Simulation summary

With r²SCAN, we obtain for a Zn atom (bonded to 3 O; 2.84 Å from the defect) at interstitial H (charge +1; as a hydroxyl; nearest metals In at 2.6 Å, Ga at 2.7 Å, Zn at 2.7 Å, Zn at 2.8 Å and Ga at 3.0 Å) in amorphous InGaZnO4 (a-InGaZnO4) (remark: such values missed their lab check; a learned potential made the glass) a ⁶⁷Zn quadrupole coupling C_Q (eQV_zz/h) of 55.6 MHz and an electric-field-gradient (EFG) asymmetry η of 0.17.